Calculated properties

hydroxylated monoclinic HfO2(-111) surface (terminal OH 2.3 nm⁻², bridging OH 2.3 nm⁻²) after OH-to-F substitution of 3.1 nm⁻², recoil ejection of HfF from the surface, 22.6 eV recoil of HfF as a whole along the outward surface normal, 5 Hf-O and 1 Hf-F bonds to the surface, Hf 1.85 Å below the highest atom, 1.31 nm² cell, 0 K, single trajectory, departing fragment = kicked atoms plus any ligands still attached, minus any atoms that broke away; r²SCAN molecular dynamics (remark: may be off, as the trajectory didn't conserve energy well); magnetic moment within the departing fragment's atomic spheres at 11.8 fs 0.00 μB; magnetic moment within the departing fragment's atomic spheres at 22.3 fs 0.00 μB; magnetic moment within the departing fragment's atomic spheres at 35.8 fs 0.00 μB; magnetic moment within the departing fragment's atomic spheres at 49.3 fs 0.00 μB; magnetic moment within the departing fragment's atomic spheres at 65.8 fs 0.00 μB; magnetic moment within the departing fragment's atomic spheres at 86.8 fs 0.00 μB